DFT results

## amorphous InGaZnO4 quenched at 270 K/ps, O atom (bonded to 1 In, 1 Ga and 1 Zn; 2.70 Å from the defect) at interstitial H (charge -1; as a hydroxyl; nearest metals Ga at 2.4 Å, In at 2.5 Å, Zn at 2.5 Å, In at 2.8 Å and In at 2.8 Å)
r²SCAN results
remark: such values missed their lab check; a learned potential made the glass; metals trap two of the electrons, and in HSE06 such forms are almost never as stable as charge +1; includes a lasting rearrangement of the glass
quadrupole coupling C_Q of ¹⁷O: 4.27 MHz
field-gradient asymmetry η: 0.40

## indium zinc oxide (amorphous, 1 In per 2 Zn), O atom (bonded to 2 In and 2 Zn; 3.50 Å from the defect) at an O vacancy holding two H (charge +2; as one H on metal and a hydroxyl; the missing O was bonded to 2 In and 2 Zn; nearest metals Zn at 2.0 Å, In at 2.1 Å, In at 2.6 Å, Zn at 3.0 Å and Zn at 3.0 Å)
LAK on r2SCAN geometries results
remark: such values missed their lab check; a learned potential made the glass
quadrupole coupling C_Q of ¹⁷O: 6.00 MHz

## amorphous In-Ga-Zn-O (In:Ga:Zn = 5:1:6), O atom (bonded to 4 In; 2.99 Å from the defect) at an O vacancy (charge +2; the missing O was bonded to 3 In; nearest metals In at 2.3 Å, In at 2.5 Å, In at 3.0 Å, In at 3.2 Å and In at 3.3 Å)
LAK on r2SCAN geometries results
remark: such values missed their lab check; a learned potential made the glass; includes a lasting rearrangement of the glass
quadrupole coupling C_Q of ¹⁷O: 1.94 MHz

## amorphous Ga-Zn oxide (Ga:Zn = 1:5), O atom (bonded to 1 Ga and 2 Zn at 1.87 to 1.96 Å), defect-free, quenched sample 1
r2SCAN with semicore states results
remark: such values missed their lab check; a learned potential made the glass
quadrupole coupling C_Q of ¹⁷O: 3.32 MHz

## amorphous In-Ga-Zn-O (In:Ga:Zn = 4:2:3), O atom (bonded to 1 In and 2 Ga at 1.84 to 2.33 Å), no defects, quench #1
r2SCAN with semicore states results
remark: such values missed their lab check; a learned potential made the glass
quadrupole coupling C_Q of ¹⁷O: 5.57 MHz

## amorphous In-Ga-Zn-O (In:Ga:Zn = 3:1:2), O atom (bonded to 2 In and 1 Ga at 1.85 to 2.11 Å), no defects, quench #3
HSE06 on r2SCAN geometries results
remark: such values missed their lab check; a learned potential made the glass
quadrupole coupling C_Q of ¹⁷O: 5.33 MHz

## amorphous In-Ga-Zn oxide (In:Ga:Zn = 1:3:2), O atom (bonded to 1 In and 3 Zn; 3.31 Å from the defect) at an O vacancy holding one H (charge -1; as H on metal; the missing O was bonded to 2 In, 1 Ga and 1 Zn; nearest metals Ga at 1.8 Å, In at 1.9 Å, Zn at 2.6 Å, In at 3.0 Å and Ga at 3.6 Å)
r²SCAN results
remark: such values missed their lab check; a learned potential made the glass; it may ionize in a larger cell; metals trap two of the electrons, and in HSE06 such forms are almost never as stable as charge +1
quadrupole coupling C_Q of ¹⁷O: -3.18 MHz
field-gradient asymmetry η: 0.23

## amorphous In-Ga-Zn-O (In:Ga:Zn = 4:1:1), O atom (bonded to 3 In; 3.02 Å from the defect) at interstitial H (charge -1; as a hydroxyl; nearest metals In at 2.4 Å, Zn at 2.5 Å, In at 2.5 Å, In at 2.8 Å and In at 2.9 Å)
r²SCAN results
remark: such values missed their lab check; a learned potential made the glass; metals trap two of the electrons, and in HSE06 such forms are almost never as stable as charge +1; includes a lasting rearrangement of the glass
quadrupole coupling C_Q of ¹⁷O: 3.20 MHz
field-gradient asymmetry η: 0.72

## amorphous In-Zn oxide (In:Zn = 1:1), O atom (bonded to 1 In and 3 Zn; 3.69 Å from the defect) at interstitial H (charge +1; as a hydroxyl; nearest metals Zn at 2.4 Å, Zn at 2.6 Å, In at 2.6 Å, In at 2.8 Å and In at 3.0 Å)
LAK on r2SCAN geometries results
remark: such values missed their lab check; a learned potential made the glass
quadrupole coupling C_Q of ¹⁷O: -1.61 MHz

## amorphous In-Ga-Zn oxide (In:Ga:Zn = 1:1:2), O atom (bonded to 2 In and 1 Ga at 1.85 to 2.22 Å), defect-free, quenched sample 5
HSE06 on r2SCAN geometries results
remark: such values missed their lab check; a learned potential made the glass
quadrupole coupling C_Q of ¹⁷O: 6.03 MHz

## amorphous In-Ga-Zn-O (In:Ga:Zn = 2:2:1), O atom (bonded to 2 In and 1 Ga; 3.39 Å from the defect) at interstitial H (charge -1; as a hydroxyl; nearest metals Ga at 2.7 Å, Zn at 2.7 Å, In at 2.9 Å, In at 2.9 Å and In at 3.1 Å)
LAK on r2SCAN geometries results
remark: such values missed their lab check; a learned potential made the glass; metals trap two of the electrons, and in HSE06 such forms are almost never as stable as charge +1
quadrupole coupling C_Q of ¹⁷O: 5.55 MHz

## amorphous In-Ga-Zn-O (In:Ga:Zn = 1:1:4), O atom (bonded to 1 In, 1 Ga and 1 Zn; 3.84 Å from the defect) at an O vacancy (charge 0; the missing O was bonded to 1 Ga and 2 Zn; nearest metals Ga at 1.5 Å, Zn at 1.7 Å, Zn at 1.7 Å, Zn at 3.4 Å and Zn at 3.4 Å)
LAK on r2SCAN geometries results
remark: such values missed their lab check; a learned potential made the glass
quadrupole coupling C_Q of ¹⁷O: 4.66 MHz

## indium gallium oxide (amorphous, 3 In per 1 Ga), O atom (bonded to 1 In and 2 Ga; 3.50 Å from the defect) at interstitial H (charge -1; as a hydroxyl; nearest metals In at 2.4 Å, In at 2.5 Å, In at 2.6 Å, Ga at 2.9 Å and In at 2.9 Å)
r²SCAN results
remark: such values missed their lab check; a learned potential made the glass; it may ionize in a larger cell; metals trap two of the electrons, and in HSE06 such forms are almost never as stable as charge +1
quadrupole coupling C_Q of ¹⁷O: 5.18 MHz
field-gradient asymmetry η: 0.88

## amorphous In-Ga-Zn oxide (In:Ga:Zn = 1:4:1), O atom (bonded to 1 In and 2 Ga; 2.80 Å from the defect) at an O vacancy (charge +2; the missing O was bonded to 1 In and 2 Ga; nearest metals Ga at 2.1 Å, Ga at 2.3 Å, Ga at 2.5 Å, In at 2.9 Å and Ga at 2.9 Å)
r²SCAN results
remark: such values missed their lab check; a learned potential made the glass
quadrupole coupling C_Q of ¹⁷O: 5.06 MHz
field-gradient asymmetry η: 0.39

## indium gallium oxide (amorphous, 1 In per 1 Ga), O atom (neighbours Ga at 1.95 Å (which has 3 O), In at 2.23 Å (6 O), In at 2.23 Å (6 O), In at 2.37 Å (6 O); 2.6 Å from the defect) at an O vacancy (charge 0; the missing O was bonded to 1 In and 2 Ga; nearest metals Ga at 1.7 Å, Ga at 1.7 Å, In at 2.5 Å, In at 2.9 Å and Ga at 3.2 Å)
HSE06 on r2SCAN geometries results
remark: such values missed their lab check; a learned potential made the glass
quadrupole coupling C_Q of ¹⁷O: -4.54 MHz
field-gradient asymmetry η: 0.40

## amorphous In-Ga-Zn-O (In:Ga:Zn = 2:3:1), O atom (bonded to 2 Ga and 1 Zn at 1.82 to 2.00 Å), no defects, quench #2
r²SCAN results
remark: such values missed their lab check; a learned potential made the glass
quadrupole coupling C_Q of ¹⁷O: 6.43 MHz
field-gradient asymmetry η: 0.08

## amorphous In-Ga-Zn-O (In:Ga:Zn = 2:1:1), O atom (bonded to 2 In and 1 Ga at 1.91 to 2.15 Å), no defects, quench #4
r²SCAN results
remark: such values missed their lab check; a learned potential made the glass
quadrupole coupling C_Q of ¹⁷O: 5.89 MHz
field-gradient asymmetry η: 0.59

## amorphous In-Ga-Zn-O (In:Ga:Zn = 5:1:3), O atom (bonded to 2 In, 1 Ga and 1 Zn; 3.13 Å from the defect) at interstitial H (charge +1; as a hydroxyl; nearest metals In at 2.6 Å, Zn at 2.6 Å, In at 2.6 Å, In at 2.6 Å and In at 2.7 Å)
r²SCAN results
remark: such values missed their lab check; a learned potential made the glass
quadrupole coupling C_Q of ¹⁷O: -2.53 MHz
field-gradient asymmetry η: 0.81